Computed values

formula  symmetry  case  method  remark  result
copper titanate (CuTiO3)  Cc  -  r2SCAN+U  -  theoretical band gap 1.77 eV
Ge15Si3Se28S8  P222  gap: own, wavelength: 589, thickness: 500  r2SCAN with independent particles and HSEsol's gap, where absorption reaches 1 per μm  by direct transitions alone, 0.20 eV above the indirect gap  absorption onset (α = 1 μm⁻¹) 2.13 eV